Calculated properties

gaseous Hf(CF3)Cl3, name: trichloro(trifluoromethyl)hafnium
functional: binary-encounter-Bethe (BEB) theory on G0W0 levels//ωB97X-D3(BJ)
remark: not checked against measurements
total electron-impact ionization cross section at 100 eV: 18.0 Å²
total electron-impact ionization cross section at 200 eV: 14.9 Å²
total electron-impact ionization cross section at 500 eV: 9.05 Å²
total electron-impact ionization cross section at 1000 eV: 5.58 Å²